Simulation summary

With TASK, we obtain for a Si3≡Si• dangling bond near the SiO2/Si(001) interface (distance from interface 2 into the Si: 0.8 Å) (remark: one site in one model; shallow levels aren't counted) a stable charge with the Fermi level at the VBM of Si of 0.00 e and a stable charge with the Fermi level at the CBM of Si of -1 e.